Simulation summary

gallium aluminum arsenide (Ga7AlAs8) (space group F-43m, No. 216), Sr replacing Al (SrAl), atomically ordered alloy, growth limit most favourable to defect formation, strontium and aluminum chemical potentials of -2.57 and -1.14 eV, respectively, measured from the elements by r²SCAN with HSE06 band edges (remark: not converged with the cell's size; the defect may not keep this charge in a larger cell; not checked against measurements) -> formation energy in the +1 charge state with the Fermi level at the valence band maximum 3.34 eV
rhombohedral antimony telluride, Sr replacing Sb (SrSb), under the most favourable growth conditions for the dopant, Δμ_Sr = -4.04 eV and Δμ_Sb = -0.33 eV relative to the elemental phases by r²SCAN+rVV10 with HSE06 band edges (remark: an unsure finite-size correction; not checked against measurements) -> formation energy in the -1 charge state with the Fermi level at the valence band maximum 0.63 eV, defect formation energy with EF halfway between the VBM and CBM 0.41 eV
magnesium cadmium telluride (Mg3CdTe4) (space group P-43m, No. 215), Ag replacing Cd (AgCd), atomically ordered alloy, growth limit most favourable to defect formation, silver and cadmium chemical potentials of -0.08 and -0.94 eV, respectively, measured from the elements by r²SCAN+rVV10 with HSE06 band edges (remark: not checked against measurements) -> formation energy in the +2 charge state with the Fermi level at the valence band maximum 1.50 eV, formation energy in the -1 charge state with the Fermi level at the valence band maximum 1.78 eV, defect formation energy with EF halfway between the VBM and CBM 0.41 eV
InAlP2 (space group P-4m2), Nb on In's site, in the growth that favours it most, with chemical potentials relative to the elements of -1.45 eV for Nb and 0 eV for In by r²SCAN with HSE06 band edges (remark: the defect may not keep this charge in a larger cell; not checked against measurements) -> formation energy in the -2 charge state with the Fermi level at the valence band maximum 7.57 eV
2H-molybdenum diselenide (space group P63/mmc, No. 194), vanadium replacing Mo, under the most favourable growth conditions for the dopant, Δμ_V = -2.57 eV and Δμ_Mo = -2.25 eV relative to the elemental phases by r²SCAN+rVV10 with HSE06 band edges (remark: not checked against measurements) -> formation energy in the -1 charge state with the Fermi level at the valence band maximum 0.67 eV, defect formation energy with EF halfway between the VBM and CBM -0.03 eV
orthorhombic germanium selenide, As replacing Se (AsSe), Δμi = 0 for all elements, relative to the elemental phases by HSE (remark: not checked against measurements) -> formation energy in the +1 charge state with the Fermi level at the valence band maximum 1.46 eV
wurtzite cadmium sulfide (space group P63mc, No. 186), Bi replacing Cd (BiCd), under the most favourable growth conditions for the dopant, Δμ_Bi = 0 eV and Δμ_Cd = -0.81 eV relative to the elemental phases by r²SCAN+rVV10 with HSE06 band edges + a polaron self-interaction correction (remark: not checked against measurements) -> formation energy in the 0 charge state with the Fermi level at the valence band maximum 1.46 eV
gallium phosphide, interstitial B atom (B_i), growth conditions chosen to minimise the dopant's formation energy, B chemical potential -0.2 eV referenced to the element by r²SCAN with HSE06 band edges (remark: a lower state may be missing; not checked against measurements) -> formation energy in the -3 charge state with the Fermi level at the valence band maximum 10.77 eV, defect formation energy with EF halfway between the VBM and CBM 4.28 eV
luzonite Ga3AlAs4 (space group P-43m), interstitial Ag, an ordered alloy, with the pure elements as reservoirs by HSE (remark: a lower state may be missing; the guest may have taken a host atom's site; not checked against measurements) -> formation energy in the -1 charge state with the Fermi level at the valence band maximum 4.22 eV
Ge4Se3S (space group P-1, No. 2), interstitial W atom (W_i), alloy with ordered site occupancies, growth conditions best suited to forming the defect, μ_W − μ_W(elemental) = -1.54 eV by r²SCAN+rVV10 with HSE06 band edges (remark: a lower state may be missing; not checked against measurements) -> formation energy in the -2 charge state with the Fermi level at the valence band maximum 6.79 eV, formation energy in the -3 charge state with the Fermi level at the valence band maximum 8.09 eV, formation energy in the -4 charge state with the Fermi level at the valence band maximum 9.48 eV, defect formation energy with EF halfway between the VBM and CBM 4.77 eV
orthorhombic antimony selenide, P replacing Se (PSe), 4c site, 3 Sb neighbors, mean distance 2.87 Å, chemical potentials giving the lowest formation energy: Δμ(P) = 0 eV, Δμ(Se) = -0.48 eV (elemental references) by r²SCAN+rVV10 with HSE06 band edges (remark: not checked against measurements) -> formation energy in the +1 charge state with the Fermi level at the valence band maximum 0.23 eV, formation energy in the -1 charge state with the Fermi level at the valence band maximum 1.39 eV, defect formation energy with EF halfway between the VBM and CBM 0.68 eV
Zn4SeS3 (space group P-43m, cubic), substitutional B impurity at the Zn site, an ordered alloy, in the growth that favours it most, with chemical potentials relative to the elements of -0.24 eV for B and -1.25 eV for Zn by r²SCAN with HSE06 band edges (remark: not checked against measurements) -> formation energy in the +1 charge state with the Fermi level at the valence band maximum -0.17 eV, formation energy in the 0 charge state with the Fermi level at the valence band maximum 2.77 eV, formation energy in the -1 charge state with the Fermi level at the valence band maximum 5.60 eV, formation energy in the -2 charge state with the Fermi level at the valence band maximum 9.08 eV, defect formation energy with EF halfway between the VBM and CBM 1.35 eV